Formula & Case & Functional & Remark & Initial-state Ga 1s binding-energy shift (relative to its element's mean in the defect-free film) [eV] & Initial-state Ga 1s binding-energy shift (relative to the same atom without the defect) [eV] \\
\hline
amorphous oxide with a metal composition of In:Ga:Zn = 2:1:1 & Ga atom (bonded to 4 O; 3.86 Å from the defect) at an O vacancy (charge 0; the missing O was bonded to 1 In, 1 Ga and 1 Zn; nearest metals Zn at 1.5 Å, Ga at 1.7 Å, In at 2.1 Å, Ga at 2.9 Å and Zn at 3.5 Å) & r²SCAN & not checked against measurements; a learned potential made the glass; with the core hole its sign may differ & 0.11 & -0.11 \\
amorphous InGaZnO$_4$ cooled from the melt at 3 K/ps & Ga atom (neighbours O at 1.81, 1.82, 1.88 and 1.92 Å; nearest metal Zn at 3.05 Å; 2.86 Å from the defect) at interstitial H (charge +1; as a hydroxyl; nearest metals Zn at 2.5 Å, In at 2.6 Å, Ga at 2.9 Å, Zn at 2.9 Å and Zn at 3.1 Å) & r²SCAN & not checked against measurements; a learned potential made the glass; includes a lasting rearrangement of the glass; without the cell's charged background, about 0.2 eV higher per unit of positive charge; with the core hole its sign may differ & 0.05 & -0.16 \\
amorphous indium gallium oxide with an atomic In:Ga ratio of 1:1 & Ga atom (bonded to 5 O; 3.71 Å from the defect) at an O vacancy holding one H (charge -1; as H on metal; the missing O was bonded to 1 In and 2 Ga; nearest metals Ga at 1.9 Å, Ga at 2.0 Å, In at 2.2 Å, In at 3.1 Å and Ga at 3.2 Å) & r²SCAN & not checked against measurements; a learned potential made the glass; it may ionize in a larger cell; metals trap two of the electrons, and in HSE06 such forms are almost never as stable as charge +1; without the cell's charged background, about 0.2 eV higher per unit of positive charge; with the core hole its sign may differ & -0.08 & 0.03 \\
amorphous oxide with a metal composition of In:Ga:Zn = 1:2:1 & Ga atom (bonded to 4 O; 4.00 Å from the defect) at an O vacancy holding two H (charge +2; as one H on metal and a hydroxyl; the missing O was bonded to 1 Ga and 3 Zn; nearest metals Zn at 1.8 Å, Zn at 1.9 Å, Zn at 2.1 Å, Ga at 2.4 Å and In at 3.4 Å) & r²SCAN & not checked against measurements; a learned potential made the glass; without the cell's charged background, about 0.2 eV higher per unit of positive charge; with the core hole its sign may differ & 0.15 & -0.02 \\
amorphous oxide with a metal composition of In:Ga:Zn = 1:3:2 & Ga atom (bonded to 4 O and 1 H; to 5 O without the defect; 1.82 Å from the defect) at an O vacancy holding two H (charge 0; as two H on metals; the missing O was bonded to 1 Ga and 3 Zn; nearest metals Ga at 1.8 Å, Zn at 2.0 Å, Zn at 2.2 Å, Zn at 2.2 Å and Ga at 3.0 Å) & r²SCAN & not checked against measurements; a learned potential made the glass; with the core hole its sign may differ & -0.12 & -0.15 \\
amorphous In-Ga-Zn oxide (In:Ga:Zn = 3:1:2) & Ga atom (bonded to 4 O; 3.76 Å from the defect) at an O vacancy (charge 0; the missing O was bonded to 2 In and 1 Ga; nearest metals Ga at 1.5 Å, In at 1.8 Å, In at 2.5 Å, Ga at 3.4 Å and Zn at 3.5 Å) & r²SCAN & not checked against measurements; a learned potential made the glass; with the core hole its sign may differ & -0.07 & -0.24 \\
amorphous oxide with a metal composition of In:Ga:Zn = 4:2:3 & Ga atom (bonded to 4 O; to 5 O without the defect; 2.92 Å from the defect) at an O vacancy (charge +2; the missing O was bonded to 3 In and 1 Ga; nearest metals In at 2.0 Å, In at 2.4 Å, In at 2.7 Å, Ga at 2.9 Å and In at 3.2 Å) & r²SCAN & not checked against measurements; a learned potential made the glass; without the cell's charged background, about 0.2 eV higher per unit of positive charge; with the core hole its sign may differ & -0.06 & -0.06 \\
amorphous oxide with a metal composition of In:Ga:Zn = 2:3:1 & Ga atom (bonded to 4 O; 3.31 Å from the defect) at interstitial H (charge -1; as a hydroxyl; nearest metals Ga at 2.4 Å, In at 2.6 Å, Ga at 2.6 Å, In at 3.0 Å and Zn at 3.1 Å) & r²SCAN & not checked against measurements; a learned potential made the glass; metals trap two of the electrons, and in HSE06 such forms are almost never as stable as charge +1; without the cell's charged background, about 0.2 eV higher per unit of positive charge; with the core hole its sign may differ & 0.04 & -0.25 \\
amorphous Ga2O3 & Ga atom (neighbours O at 1.83, 1.84 and 1.85 Å; H at 1.61 Å; nearest metal Ga at 2.91 Å; 1.61 Å from the defect) at an O vacancy holding one H (charge +1; as H on metal; the missing O was bonded to 3 Ga; nearest metals Ga at 1.7 Å, Ga at 1.9 Å, Ga at 2.1 Å, Ga at 3.3 Å and Ga at 3.4 Å) & r²SCAN & not checked against measurements; a learned potential made the glass; without the cell's charged background, about 0.2 eV higher per unit of positive charge; with the core hole its sign may differ & 0.30 & 0.04 \\
amorphous In-Ga-Zn oxide (In:Ga:Zn = 1:1:4) & Ga atom (neighbours O at 1.83, 1.86, 1.87 and 1.90 Å; nearest metal In at 3.08 Å; 2.41 Å from the defect) at interstitial H (charge +1; as a hydroxyl; nearest metals Ga at 2.4 Å, Zn at 2.6 Å, In at 2.6 Å, Ga at 3.1 Å and Ga at 3.5 Å) & r²SCAN & not checked against measurements; a learned potential made the glass; without the cell's charged background, about 0.2 eV higher per unit of positive charge; with the core hole its sign may differ & 0.56 & 0.47 \\
amorphous In-Ga-Zn oxide (In:Ga:Zn = 1:4:1) & Ga atom (bonded to 5 O; to 4 O without the defect; 2.88 Å from the defect) at interstitial H (charge -1; as H on metal; nearest metals Ga at 1.6 Å, Ga at 2.9 Å, Ga at 3.1 Å, In at 3.2 Å and In at 3.2 Å) & r²SCAN & not checked against measurements; a learned potential made the glass; usually not the lowest form at this charge; includes a lasting rearrangement of the glass; without the cell's charged background, about 0.2 eV higher per unit of positive charge; with the core hole its sign may differ & 0.25 & 0.04 \\
amorphous In-Ga oxide (In:Ga = 1:2) & Ga atom (neighbours O at 1.84, 1.93, 1.94, 1.97 and 1.99 Å; nearest metal Ga at 3.02 Å; 2.48 Å from the defect) at interstitial H (charge +1; as a hydroxyl; nearest metals Ga at 2.5 Å, Ga at 2.5 Å, Ga at 2.7 Å, Ga at 3.3 Å and Ga at 3.5 Å) & r²SCAN & not checked against measurements; a learned potential made the glass; without the cell's charged background, about 0.2 eV higher per unit of positive charge; with the core hole its sign may differ & 0.15 & 0.45 \\
amorphous gallium zinc oxide with an atomic Ga:Zn ratio of 2:1 & Ga atom (bonded to 4 O; to 5 O without the defect; 2.30 Å from the defect) at an O vacancy holding one H (charge -1; as H on metal; the missing O was bonded to 3 Ga; nearest metals Ga at 1.9 Å, Ga at 1.9 Å, Ga at 2.3 Å, Zn at 3.2 Å and Ga at 3.3 Å) & r²SCAN & not checked against measurements; a learned potential made the glass; metals trap two of the electrons, and in HSE06 such forms are almost never as stable as charge +1; without the cell's charged background, about 0.2 eV higher per unit of positive charge; with the core hole its sign may differ & 0.44 & 0.46 \\
amorphous indium gallium oxide with an atomic In:Ga ratio of 3:1 & Ga atom (bonded to 5 O; 3.26 Å from the defect) at an O vacancy holding one H (charge +1; as H on metal; the missing O was bonded to 1 In and 2 Ga; nearest metals Ga at 2.1 Å, In at 2.3 Å, Ga at 2.7 Å, Ga at 3.3 Å and In at 3.5 Å) & r²SCAN & not checked against measurements; a learned potential made the glass; without the cell's charged background, about 0.2 eV higher per unit of positive charge; with the core hole its sign may differ & -0.22 & -0.01 \\
amorphous oxide with a metal composition of In:Ga:Zn = 2:2:1 & Ga atom (bonded to 4 O and 1 H; to 4 O without the defect; 1.69 Å from the defect) at interstitial H (charge -1; as H on metal; nearest metals Zn at 1.7 Å, Ga at 1.7 Å, Ga at 3.1 Å, Ga at 3.4 Å and Zn at 3.5 Å) & r²SCAN & not checked against measurements; a learned potential made the glass; usually not the lowest form at this charge; without the cell's charged background, about 0.2 eV higher per unit of positive charge; with the core hole its sign may differ & 0.40 & 0.27 \\
amorphous indium gallium oxide with an atomic In:Ga ratio of 1:5 & Ga atom (bonded to 6 O; 3.44 Å from the defect) at an O vacancy holding two H (charge 0; as two H on metals; the missing O was bonded to 1 In and 3 Ga; nearest metals Ga at 2.1 Å, Ga at 2.1 Å, In at 2.3 Å, Ga at 2.8 Å and In at 3.5 Å) & r²SCAN & not checked against measurements; a learned potential made the glass; with the core hole its sign may differ & -0.44 & -0.04 \\
amorphous gallium zinc oxide with an atomic Ga:Zn ratio of 5:1 & Ga atom (neighbours O at 1.78, 1.84 and 1.85 Å; H at 1.61 Å; nearest metal Ga at 2.80 Å; 1.61 Å from the defect) at an O vacancy holding two H (charge 0; as two H on metals; the missing O was bonded to 3 Ga; nearest metals Ga at 1.6 Å, Ga at 2.0 Å, Ga at 2.1 Å, Ga at 3.5 Å and Ga at 3.5 Å) & r²SCAN & not checked against measurements; a learned potential made the glass; with the core hole its sign may differ & 0.35 & 0.17 \\